{"compound": "CuAg5 (0 1 0) surface", "space_group": "Cm, #8", "system": "4.2 Å thick film", "method": "HSE", "remark": "doubtful: it includes the strain energy of another functional's geometry", "specific surface energy [J m⁻²]": 0.9}
{"compound": "ZnCaBa (1 0 0) surface", "space_group": "P4/nmm, #129", "system": "9.6 Å thick film", "method": "DFT-LDA", "remark": "doubtful: it includes the strain energy of another functional's geometry", "specific surface energy [J m⁻²]": 0.9}
{"compound": "Sr4O3F2", "space_group": "C2/m, #12", "method": "SevenNet-l3i5+D3(BJ) (machine-learned potential)", "bulk modulus K [GPa]": 64}
{"compound": "Ir4Co", "system": "(0001) film, about 11 Å thick ({111} on the underlying cubic axes), with Pt for the outermost Ir", "method": "GGA-PBEsol", "total magnetic moment per atom [μ_B/atom]": 0.3}